DFT results

bismuth iridate pyrochlore, gap: HSE06, wavelength: 248, period: 100, width: 30, height: 150; Meep, on r²SCAN; WGP extinction ratio at 248 nm: 44.2 dB; 248 nm transmittance as a wire-grid polarizer: 42 %
hexagonal MoBO3 (P6322); r²SCAN+U (remark: without scattering by spins); a-axis lattice thermal conductivity κ_lat at 300 K (r2SCAN+U, phonon BTE): 26.94 W/mK; b-axis lattice thermal conductivity κl at T = 300 K from Boltzmann transport theory at the r²SCAN+U level: 26.94 W/mK; κL along c at 300 K (r2SCAN+U, phonon BTE): 29.80 W/mK; lattice thermal conductivity along the most conductive direction at 300 K (BTE, r2SCAN+U): 29.80 W/mK; directionally averaged isotopically pure lattice thermal conductivity κ_lat at 300 K from the Boltzmann transport equation with r²SCAN+U: 29.97 W/mK
triclinic Ge5As4P25 (P-1), gap: HSE06, wavelength: 589, thickness: 500; r²SCAN+rVV10; calculated Kane energy parameter of the lowest vertical band-to-band transition: 0.99 eV
B2O3 (Cmcm); AMSET (r²SCAN's bands fitted to HSE06's, with spin-orbit coupling); AMSET thermopower at n = 10¹⁹ cm⁻³ and T = 300 K: -367 μV/K; Fröhlich scattering rate for electrons in the pristine material at 300 K: 16.2 per ps; electrical conductivity σ calculated with AMSET for 10¹⁹ cm⁻³ electron doping at 300 K: 26 S/cm